Calculated properties

1. tetragonal AuNi5 (P4/mmm, No. 123): rVV10+SOC density of states within about 0.2 eV of the Fermi level 1.528 states/eV per atom, largest spin moment on one atom 0.632 μB, largest orbital moment on one atom, in size 0.061 μB
2. cubic IrMoTa2 (Fm-3m, No. 225), using the Ta2NbIr cell parameters: GGA-PBEsol density of states within about 0.2 eV of the Fermi level 0.747 states/eV per atom, mean Fermi velocity 4.216 10⁵ m/s
3. orthorhombic AuZnRhSc (Pmmm, No. 47): r²SCAN-L density of states within about 0.2 eV of the Fermi level 0.524 states/eV per atom, mean Fermi velocity 4.562 10⁵ m/s
4. ZrIrCuAl (F-43m): mBEEF density of states within about 0.2 eV of the Fermi level 0.648 states/eV per atom, mean Fermi velocity 3.783 10⁵ m/s
5. tetragonal Bi4Sn2ZnHg (I-4, No. 82): GGA-PBEsol density of states within about 0.2 eV of the Fermi level 0.141 states/eV per atom
6. Ta2MoCr (Fm-3m): MVS density of states within about 0.2 eV of the Fermi level 0.932 states/eV per atom, mean Fermi velocity 5.001 10⁵ m/s
7. tetragonal Pt8MoCr (P4/m, No. 83): r²SCAN+rVV10 density of states within about 0.2 eV of the Fermi level 1.012 states/eV per atom, spin polarisation near the Fermi level 9.03 %, largest spin moment on one atom 3.046 μB
8. orthorhombic PbSi4C (Imm2, No. 44), [010] axis strained uniaxially by -1.2%: mBEEF density of states within about 0.2 eV of the Fermi level 0.236 states/eV per atom, energy relative to the unstrained cell 1.280 meV/atom, uniaxial stress, positive in tension -1.802 GPa
9. trigonal Al3PtZr2 (P3m1, No. 156), using the Ti2PtAl3 cell parameters: r²SCAN-L density of states within about 0.2 eV of the Fermi level 0.751 states/eV per atom
10. SrPdAg4 (F-43m): BLYP density of states within about 0.2 eV of the Fermi level 0.258 states/eV per atom
11. orthorhombic IrCoGe2 (Pmn21, No. 31), under uniaxial strain of +2% in the [010] direction, other dimensions fixed: GGA-PBEsol density of states within about 0.2 eV of the Fermi level 0.777 states/eV per atom, energy relative to the unstrained cell 5.480 meV/atom, uniaxial stress, positive in tension 6.040 GPa
12. rhombohedral InAuO2 (R-3m, No. 166): GGA-PBEsol density of states within about 0.2 eV of the Fermi level 0.172 states/eV per atom, mean Fermi velocity 1.918 10⁵ m/s, shear modulus (Hill average) 34.38 GPa, Young's modulus (Hill average) 95.09 GPa, elastic constant C11 172.3 GPa, elastic constant C12 81.15 GPa
13. Ti2ZnN (P63/mmc), -1% biaxial strain in the (0001) plane: HSE density of states within about 0.2 eV of the Fermi level 0.353 states/eV per atom, energy relative to the unstrained cell 3.347 meV/atom, mean in-plane stress, positive in tension -4.144 GPa
14. tetragonal Ti2ScSi2 (P4/mbm, No. 127): GGA-PBEsol density of states within about 0.2 eV of the Fermi level 1.036 states/eV per atom, shear modulus (Hill average) 93.28 GPa, Young's modulus (Hill average) 225.8 GPa, elastic constant C11 282.3 GPa, elastic constant C12 53.18 GPa, elastic constant C13 84.71 GPa
15. Hf2N (Pnnm): HSE density of states within about 0.2 eV of the Fermi level 0.305 states/eV per atom
16. tetragonal NbTa2HfC4 (P4/mmm, No. 123): HSE density of states within about 0.2 eV of the Fermi level 0.267 states/eV per atom